{"formula": "rocksalt cesium chloride", "sg": "Fm-3m", "case": "+2% biaxial strain in the (001) plane", "observed": "unstrained CsCl (Pm-3m): band gap 8.1 eV", "xc": "HSE06@PBE", "theoretical band-gap energy [eV]": 6.1}
{"formula": "TaLaP2F2", "sg": "R-3m", "xc": "DFT (r2SCAN)", "remark": "doubtful: it includes the strain energy of another functional's geometry", "ΔHf [eV/atom]": -1.6}
{"formula": "SnZrO3", "sg": "P4mm", "xc": "DFT (PBEsol)", "CBM effective mass [m_e]": 0.35}
{"formula": "Ga2InP3", "sg": "P3m1", "xc": "DFT (PBEsol)", "ΔHf [eV/atom]": -0.3}
{"formula": "Ni2CoGe6", "sg": "I4/mmm", "case": "-0.5% biaxial strain in the (001) plane", "xc": "DFT (PBE)", "a-axis lattice constant [Å]": 4.030, "unit cell dimension c [Å]": 17.26, "volumetric mass density [g/cm3]": 7.254, "mean NN distance [Å]": 2.464, "shortest bond length from Ni to its first coordination sphere [Å]": 2.474, "longest center-to-vertex distance in the Ni coordination polyhedron [Å]": 2.496}
{"formula": "Ba4Se3O", "sg": "Pm-3m", "xc": "MACE-MPA-0 (machine-learned potential)", "min. optical phonon freq. at Γ (imag. as negative) [cm⁻¹]": -141.5}
{"formula": "rock-salt CaO", "sg": "Fm-3m", "observed": "smallest direct gap 6.88 eV (NaCl type, single crystal, 2 K, direct gap at X point)", "xc": "GW (G0W0@PBE)", "theoretical minimum direct band gap [eV]": 6.343}
{"formula": "Bi2Pd2Ba", "sg": "P4/mmm", "xc": "DFT (PBEsol)", "average DOS within approximately ±0.2 eV of the Fermi level [states/eV per atom]": 0.532}